Compound, Space group, Method, Energy of mixing from La3BiO3 and Lu3BiO3 in the C2/m structure [meV/atom]
La3Lu3Bi2O6, Cm, r2SCAN+D3(BJ)-ATM, 38.14